We ran r2SCAN+rVV10//rev-vdW-DF2 on the reaction Zn(C2H5)2* → Zn(C2H5)* + C2H5* on Ru(0001) precovered with 9.8 O per nm² (1.02 nm² cell) (remark: the same calculation in rev-vdW-DF2 missed its lab check on clean surfaces' barriers; any barrier to entering the layer is left out) and found that its energy of the activated complex relative to the reactant in the gas phase is -1.52 eV.
We ran r2SCAN+rVV10//rev-vdW-DF2 on the (CH3)2NNH2* → N(CH3)2* + NH2* step on acac-precovered Rh(111) (1.9 acac nm⁻²) (1.57 nm² cell, acac: acetylacetonate) (remark: the same calculation in rev-vdW-DF2 missed its lab check on clean surfaces' barriers; any barrier to entering the layer is left out; the slab's lower magnetic state isn't used) and found that its energy of the activated complex relative to the reactant in the gas phase is -1.34 eV.
We ran r2SCAN+rVV10//rev-vdW-DF2 on the reaction MoO2(acac)2* → MoO2(acac)* + acac* on Mo(110) precovered with 4.6 H per nm² (1.75 nm² cell, acac: acetylacetonate) (remark: the same calculation in rev-vdW-DF2 missed its lab check on clean surfaces' barriers; the barrier may be too high, as the path starts above the reactants' lowest state; only an estimate, as no saddle converged; further bonds break past the saddle) and found that its energy of the activated complex relative to the reactant in the gas phase is -5.51 eV and its change in transition-state energy from the clean surface, with both energies relative to the gas is 1.07 eV.
When the reaction Si2H6* → SiH3SiH2* + H* on Ir(211) precovered with 12.8 F per nm² (1.09 nm² cell) is calculated with r2SCAN+rVV10//rev-vdW-DF2 (remark: the same calculation in rev-vdW-DF2 missed its lab check on clean surfaces' barriers; the layer rearranges into a higher form than its reference, and a lower one may exist; the barrier may be too low, as DFT didn't follow the whole path; an earlier saddle may be higher), the energy of the activated complex relative to the reactant in the gas phase is -1.39 eV.